First-principles data

Formula, System, Functional, Remark, E_rel (reference: monoclinic film) [meV per formula unit]
polar o-Hf₀.₅Zr₀.₅O₂ co-doped on the cation sublattice with Al (6.25%) and Ta (6.25%), "clamped to the polar phase's (001) plane at +2% biaxial strain, in its own lowest orientation, one quasi-random Hf14Zr14Al2Ta2O64 cell", HSE06 on r2SCAN+rVV10 geometries, not checked against measurements, 75.5
"scandium-doped ZrO₂, antipolar orthorhombic phase (Pbca), 12.5% of cation sites doped, 3.12% of oxygen sites vacant as compensation", "clamped to the polar phase's (111) plane at +2% biaxial strain, in its own lowest orientation, one quasi-random Zr28Sc4O62 cell", DFT-r2SCAN, not checked against measurements, -5.3